First-principles data

## TaSi$_2$ [P3$_1$12], Co$_{Ta}$, 1/9 substitution
r²SCAN results
N(E) within ~0.4 eV of E$_F$: 0.302 states/eV per atom

## V$_5$P$_3$ [P6$_3$/mcm], neutral interstitial vanadium, supercell of 32 atoms
N12 results
N(E) within ~0.4 eV of E$_F$: 0.869 states/eV per atom